Calculated properties

r2SCAN+rVV10 run on orpiment (As2S3) finished: stiffness coefficient c11 = 25.8 GPa, stiffness coefficient c12 = 3.3 GPa, stiffness coefficient c13 = 23.0 GPa, stiffness coefficient c22 = 28.6 GPa, stiffness coefficient c23 = 12.0 GPa, stiffness coefficient c33 = 107 GPa
hybrid DFT (HSE06) run on wurtz-stannite CdLi2SiS4 finished: calculated E_g = 3.87 eV [experimental value: band gap = 3.76 eV (orthorhombic)]
DFT (r2SCAN) run on Sn3Pd4La2Sb in P-4m2, tetragonal, recoil-free γ-ray resonance absorption by antimony-121 finished: Sb isomer shift δ (vs. InSb) = 0.53 mm/s, electric quadrupole interaction parameter eQV_zz for antimony = 7.30 mm/s, V_zz(Sb) = -16.7 ×10²¹ V/m², quadrupole asymmetry parameter for antimony = 0.00
DFT (r2SCAN) run on ZnPt8Ni2 in C2/m, monoclinic finished: abs(C_Q) for Zn = 3.56 MHz, highest Zn NQR frequency = 0.998 MHz